DFT results

Bi2 Cl2 Mg1 Mn1 S4(010) slab (C2/m, #12), 7.7 Å thin film; N12-SX (remark: not the ground state); E_vac − E_CBM 3.55 eV
Ge2 Ir1 Pt1 (P2_1/m, #11); HSE; mean density of states in a window of roughly ±0.4 eV centred on EF 0.136 states/eV per atom
La2 Rh1 Si3 (P6/mmm, #191), Ge replacing Si, substitution level 1/12; MACE-MPA-0 (machine-learned potential); substitution energy E_sub 0.11 eV
Ni1 Rh1 Sc1 Y1 (F-43m, #216), Zr replacing Sc, substitution level 1/8; r²SCAN; a-axis length 6.601 angstrom; average bond length at the dopant site (8 nearest neighbors) 2.807 angstrom; change in average atomic volume 0.384 %
Si2 Ti1 (C2/c, #15), Hf replacing Ti, substitution level 1/10; r2SCAN+SOC; mean density of states in a window of roughly ±0.4 eV centred on EF 0.263 states/eV per atom
Ba1 In1 Pt1 Zn1(11-20) slab (R3m, #160), 4.5 Å thin film; HSE (remark: doubtful: it includes the strain energy of another functional's geometry); E_surf 0.68 J/m2
Fe3Co2Pd (P4/mmm), (110) surface, 3.8 Å film; HSE; magnetic moment 2.19 μB/atom
Ga2 La1 Rh3 (P6/mmm, #191); r²SCAN; mean density of states in a window of roughly ±0.4 eV centred on EF 0.496 states/eV per atom
Ge1 Sb2 Ti5(101) slab (I4/mcm, #140), 6.9 Å thin film; HSE; mean density of states in a window of roughly ±0.2 eV centred on EF 0.613 states/eV per atom
B1 V2 (P-3m1, #164); r²SCAN; mean density of states in a window of roughly ±0.4 eV centred on EF 0.675 states/eV per atom
beta-Nb2C, W replacing Nb, substitution level 1/18; LDA (remark: doubtful: it includes the strain energy of another functional's geometry); substitution energy E_sub 0.36 eV
Ga3 La4 Sn1 (Pmm2, #25), neutral Sn vacancy, 32 atoms per supercell; HSE12s; mean density of states in a window of roughly ±0.4 eV centred on EF 0.869 states/eV per atom